First-principles data

Formula  Symmetry  System  Functional  Remark  Result
ordered InAs₀.₂₅P₀.₇₅  No. 215  Ag at an interstitial site (Agᵢ), alloy with an ordered atomic arrangement  DD-RSH-CAM + a hydrogenic model with r2SCAN's band mass  a lower state may be missing; less sure for a partly filled d or f shell; this method missed its lab check  transition level above valence band (+1/0) 1.18 eV; transition level below conduction band (+1/0) 0.00 eV
NF₃ on clean monoclinic HfO₂(001)  -  coverage 0.95 per nm², reacted: split into N (on O) and 3 × F (on Hf), 3 F-N bonds opened  RPBE-D3//r2SCAN+rVV10  not checked against measurements; the surface is metastable, as it has a lower form; other products may be lower  reactive adsorption energy from the gas (negative if exothermic) -7.02 eV
gaseous BMe3(PMe3)⁺  -  doublet, cation of: trimethyl(trimethylphosphine)boron  ωB97X-D3(BJ)  -  Hirshfeld charge on the B atom 0.08 e; least positive Hirshfeld charge on one methyl ligand -0.01 e; most positive Hirshfeld charge on one methyl ligand 0.26 e; Hirshfeld charge on the trimethylphosphine ligand 0.68 e; Hirshfeld spin population on the B atom 0.15; lowest Hirshfeld spin population on one methyl ligand 0.06
ZrSiO4  I41/amd  vacancy of O next to interstitial H, charge -2, spin 1/2, about C1 symmetry, nucleus: Si with 4 O at 1.59 to 1.64 Å, 3.23 Å from the atom with the most spin  r2SCAN on HSE06 geometries  -  net spin on the atom (in its Voronoi cell) 0.004 electrons
Al₃Ni₂  No. 164  Sc diffusion by exchange with a vacancy, starting from Sc_Ni + V_Ni, lowest-energy pair with Sc moved to the Al site  r2SCAN meta-GGA  this method missed its lab check; may not be converged with the cell's size; an upper bound  activation energy of diffusion at a fixed vacancy concentration 0.87 eV
α-cristobalite SiO₂(101) slab with single (Q3) silanols at a coverage of 4.9 nm⁻²  -  Cl atom (in ClHOSb; bonded to Sb) of the adsorbed product of the step O-SbCl2* + H2O → O-SbCl(OH)* + HCl (earlier: SbCl3 binds at O-H and loses Cl as HCl), adsorption density 0.61 nm⁻²  r2SCAN ΔSCF on r2SCAN+rVV10 geometries  its lab check passed, but had no case like this; the product may have lower forms; less sure, as electrons probably drifted into a level that the hole pulls down  core-level Cl 2p3/2 binding energy (from the vacuum level of the adsorbate-free surface, calibrated to one measured line) 204.96 eV
periodic (001) heterostructure of alternating B1-phase MgO and ZnO layers  -  1/1 cation-layer stacking, stress-free  r2SCAN+rVV10  not checked against measurements  energy relative to 0.5 rock-salt MgO + 0.5 wurtzite ZnO 68.8 meV per formula unit
MgO  Fm-3m  B on Mg's site next to a vacancy of O, charge +2, spin 1/2, about Cs symmetry, nucleus: O with 6 Mg at 2.06 to 2.17 Å, 3.67 Å from the atom with the most spin, mean of 2 alike  HSE06 hybrid DFT  -  net p spin on the atom (in its PAW sphere) 0.013 electrons
zincblende GaP  -  Nb replacing Ga (Nb_Ga), charge +1, spin 1/2, about D2d symmetry, nucleus: Ga with 4 P at 2.35 to 2.38 Å, 3.91 Å from the atom with the most spin, mean of 8 alike  DD-PBE0 on HSE06 geometries  the isotropic part lacks core polarization  isotropic ⁶⁹Ga hyperfine coupling a 92.4 MHz; axial ⁶⁹Ga hyperfine coupling b (A∥ = a + 2b) 4.44 MHz
bare TiN (100) substrate  -  Ga atom (in ClGa; bonded to Cl) of reacted GaCl3 (split into ClGa (on Ti) and 2 × Cl (on Ti)), adsorption density 0.86 nm⁻²  r2SCAN ΔSCF on r2SCAN+rVV10 geometries  its lab check passed, but had no case like this; its calibration, in a metal, may not carry over; other products may be lower  core-level Ga 2p3/2 binding energy (from the Fermi level, calibrated to one measured line) 1117.93 eV
AlI₃(ad) → AlI₂(ad) + I(ad) on Al/Sc-terminated Al₃Sc(111) precovered with 8.6 × 10¹⁴ Cl atoms/cm²  -  simulation cell of 1.16 nm² in the surface plane  optB88-vdW//rev-vdW-DF2  the same calculation in rev-vdW-DF2 missed its lab check on clean surfaces' barriers; the saddle has no imaginary mode on a rigid slab; any barrier to entering the layer is left out  energy of the transition state relative to the gas-phase reactant 0.16 eV
wurtzite AlN  -  N self-interstitial neighboring the N self-interstitial (Nᵢ–Nᵢ), charge -2, Cs symmetry, local vibrational mode: the highest of 2  RPBE at r2SCAN's lattice  -  harmonic wavenumber 1023 cm-1
ordered Hf₀.₅Zr₀.₅O₂  No. 7  Ga replacing Hf neighboring F replacing O (Ga_Hf–F_O), polar orthorhombic phase, Hf and Zr in alternate (001) planes, charge -1, spin 1/2, on the O site with 2 Hf and 1 Zr at a mean 2.11 Å, about C1 symmetry, nucleus: O with 2 Zr at 2.07 to 2.14 Å and 1 Hf at 2.10 Å, 2.77 Å from the atom with the most spin  r2SCAN on HSE06 geometries  this charge is never the stable one; in a test radical the isotropic part was over 25% off the all-electron value  isotropic ¹⁷O hyperfine coupling a -43.6 MHz; axial ¹⁷O hyperfine coupling b (A∥ = a + 2b) -3.88 MHz
gaseous AlCl(OSiH3)  -  name: chloro(siloxo)aluminium  G0W0@ωB97X-D3(BJ)//ωB97X-D3(BJ)  not checked against measurements  binding energy of occupied level 7 (counted from the highest, with levels of like energy grouped) 14.2 eV; binding energy of occupied level 8 (counted from the highest, with levels of like energy grouped) 15.7 eV; binding energy of occupied level 9 (counted from the highest, with levels of like energy grouped) 18.8 eV; binding energy of occupied level 10 (counted from the highest, with levels of like energy grouped) 24.9 eV; binding energy of occupied level 11 (counted from the highest, with levels of like energy grouped) 30.4 eV
planar-constrained hexagonal h-AlN with 16.7% of the cations replaced by Ga and 16.7% by Gd  -  zero external stress, random alloy modelled by one Al₃₂Ga₈Gd₈N₄₈ SQS  r2SCAN+rVV10  -  effective coordination number of Al 4.2; mean bond length of Al 1.957 Å; effective coordination number of Ga 4.0; mean bond length of Ga 1.992 Å; effective coordination number of Gd 4.7; mean bond length of Gd 2.251 Å
Si(111) with a full OH monolayer on the surface Si atoms, after 0.9 nm⁻² of the OH have been replaced by Cl  -  removal of one surface atom as SiCl(g), lateral cell area of 1.15 nm²  r2SCAN+rVV10  not checked against measurements; an upper bound  removal energy (at the easiest site found, with any ligands taken from the surface) 6.31 eV
reaction AlH(hfac)* → Al(hfac)* + H* on Ir(111)  -  hfac: hexafluoroacetylacetonate  RPBE//rev-vdW-DF2  a bond is so stretched that an adsorbate may be little more than its pieces; no saddle was found on the path  energy of the proposed path's top above the adsorbed reactant 0.16 eV
first transition state in the aqueous cleavage of the B-O bond of B(OH)2-OSi(OH)3 (a cluster model of borosilicate glass) by water  -  4 further explicit waters, in pure water, associative path; at this point: B-O forms  B3LYP-D4/C-PCM  -  B-O distance (bond to the leaving group) 1.389 Å; magnitude of the imaginary frequency 219 cm-1; B-O distance (forming bond) 2.053 Å; angle between the forming bond and the bond to the leaving group 102 degrees
Ge(111) with a single hydrogen atom chemisorbed on each first-layer germanium atom  -  etch step (*Ge)Ge(OH)3 + HF(g) → *GeH + GeF(OH)3(g) (HF breaking the last Ge-Ge back bond), periodic slab with a lateral area of 1.25 nm²  transition-state theory on HSE06-D3(BJ)//r2SCAN+rVV10 with a ωB97M-V cluster correction  r2SCAN+rVV10 missed its lab check on barriers  log10 of the rate of crossing the barrier in s⁻¹ (from the gas at 1 Torr, per free site, 25 °C) -25.1; log10 of the rate of crossing the barrier in s⁻¹ (from the gas at 1 Torr, per free site, 250 °C) -13.5; log10 of the rate of crossing the barrier in s⁻¹ (from the gas at 1 Torr, per free site, 600 °C) -7.3; log10 of the rate constant of crossing the barrier in s⁻¹ (from the adsorbed state, 25 °C) -22.8; log10 of the rate constant of crossing the barrier in s⁻¹ (from the adsorbed state, 250 °C) -7.7; log10 of the rate constant of crossing the barrier in s⁻¹ (from the adsorbed state, 600 °C) 0.4
In-Ga-O in the amorphous phase (In:Ga at. ratio 1:5)  -  Ga atom (neighbours O at 1.83, 1.90, 2.12 and 2.24 Å; H at 1.58 Å; nearest metal Ga at 2.88 Å; 1.58 Å from the defect) at an O vacancy holding two H (charge +2; as one H on metal and a hydroxyl; the missing O was bonded to 3 Ga; nearest metals Ga at 1.9 Å, Ga at 2.2 Å, Ga at 2.3 Å, In at 3.5 Å and Ga at 3.7 Å)  r2SCAN meta-GGA  such values missed their lab check; a learned potential made the glass  quadrupole coupling C_Q of ⁷¹Ga 32.2 MHz; field-gradient asymmetry η 0.22
reaction Zr(CH3O)(MeCp)2(CH2)* → Zr(CH3O)(MeCp)2* + CH2* on Si-terminated ZrSi2(021) (axes c < a < b)  -  -  rev-vdW-DF2  this method missed its lab check  activation barrier from the adsorbed reactant 0.68 eV
Bi-doped Σ9 (114)[11̄0] symmetric tilt grain boundary of fcc Cu  -  solute coverage of one atom per 1.08 nm²  r2SCAN meta-GGA  not checked against measurements  free-surface segregation energy from a substitutional site in bulk Cu (negative if bound) (solute at its most stable site on either fracture surface) -3.06 eV
the reaction AlCpCl2* → AlCpCl* + Cl* on Al/Ru-terminated RuAl(110)  -  -  harmonic transition-state theory on optB88-vdW//rev-vdW-DF2  the same calculation in rev-vdW-DF2 missed its lab check on barriers  log10 of the reaction probability per collision from the gas (300 °C) 0.0
aqueous equilibrium [As(C₃H₂O₄)(OH)₄]⁻ ⇌ [AsO₂(C₃H₂O₄)(OH)]²⁻ + H₂O + H⁺  -  ligand, in any protonation state: malonate  ωB97M-V/C-PCM//B3LYP-D4 with no outer waters and a literature proton hydration energy  the same calculation in ωB97M-V/SMD missed its lab check  pKa at 25 °C 8.0
hydroxylated tetragonal SrTiO₃(001) surface with SrO termination in reconstructed form, carrying OH that bridge two Sr and lattice OH, after 6.6 HCl per nm² have adsorbed  -  lateral cell area of 1.21 nm²  r2SCAN+rVV10  a rebuilt layer, which a real surface needn't reach  mean Bader charge (added H bonded to 1 O) 0.60 e; mean H-O bond length (added H bonded to 1 O) 0.973 Å
AlOs  No. 221  Re replacing Al (Re_Al)  r2SCAN meta-GGA  not checked against measurements  solution energy (against bulk Re and bulk Al) 0.83 eV
hydroxylated α-Al₂O₃(0001) (15.3 bridging OH/nm²)  -  surface O atom (bonded to H and 2 Al, and to W of the adsorbate; donating 2 H bonds to O; 0.1 Å below the adsorbate-free surface's top heavy atom; one of 2 alike) beside the adsorbed product of the step O-WCl4* + H2O → O-WCl3(OH)* + HCl (earlier: WCl5 binds at O-H and loses Cl as HCl), adsorption density 0.73 nm⁻²  HSE06 ΔSCF on r2SCAN+rVV10 geometries  its lab check passed, but had no case like this; the product may have lower forms  core-level O 1s binding energy (from the vacuum level of the adsorbate-free surface, calibrated to one measured line) 535.88 eV; core-level O 1s binding-energy shift (relative to the substrate's own line) 1.72 eV
amorphous sp² network of BN  -  reaction B-N + HCl → B-Cl + H-N of one molecule with one B-N bond, post-reaction configuration for one typical 1.44 Å bond, original first shell of the attacked B: 3 N, of the leaving N: 3 B at 110° and 119° to the bond  r2SCAN+rVV10  the glass is a bond-switching model  distance from the attacked B to the leaving N 2.62 Å; distance from the attacked B to the molecule's Cl 1.80 Å; distance from the molecule's Cl to the transferred H 2.60 Å; distance from the leaving N to the transferred H 1.02 Å
fluorinated wurtzite ZnO(101̄0) with 11.9 F per nm²  -  F atom (in F5Mo; bonded to Mo, and to Zn of the surface; F-Mo 2.09 Å, F-surface Zn 1.91 Å) of reacted MoF6 (split into F5MoO (with O from the slab, on Zn) and F (on Zn)), adsorption density 0.75 nm⁻²  r2SCAN on r2SCAN+rVV10 geometries  the surface is metastable, as it has a lower form; other products may be lower  Bader charge of F (ground state) -0.72 e; Bader charge of F (with the core hole, counting its charge) 0.00 e; adsorbate's gain of Bader electrons with the core hole (which overstates the charge transfer) 0.30
wurtzite InN  P63mc  Si on In's site, charge +1, no free-carrier scattering, 1e20 defects/cm³, averaged over directions  r2SCAN + T-matrix and Boltzmann transport  this method missed its lab check on dopants that give free carriers; the defect's scattering is probably a little low  lattice thermal conductivity at 300 K (with only the defect's force-constant change) 70.7 W/(m K)
In-Zn-O in the amorphous phase (In:Zn at. ratio 5:1)  -  O atom (bonded to 4 In at 2.12 to 2.38 Å), defect-free, melt-quenched sample 6  LAK on r2SCAN geometries  such values missed their lab check; a learned potential made the glass  quadrupole coupling C_Q of ¹⁷O -1.98 MHz
aqueous conversion of [Bi(C2HO4)(H2O)6]²⁺ (dodecahedral, singlet, ligand bound by 2 carboxyl O, protonated at carboxyl O) to [Bi(C2HO4)(H2O)7]²⁺ (dodecahedral, singlet, ligand bound by 1 carboxyl O, protonated at carboxyl O)  -  balanced by liquid water; ligand, in any protonation state: oxalate  PBE0-D3(BJ)/SMD//B3LYP-D4 with no outer waters  not checked against measurements  standard Gibbs energy change at 25 °C 21.6 kJ/mol